r²SCAN run on rhombohedral BaCr2K2O8 (R-3m, no. 166), vanadium on the Cr site, substitution level 1/4 finished: net spin moment of the cell = 1 μB, largest spin moment on one atom = 0.309 μB
r²SCAN run on NaHF2 (Pnnm), Cd substituting for Na, 1 in 8 finished: net spin moment of the cell = 1 μB, largest spin moment on one atom = 0.387 μB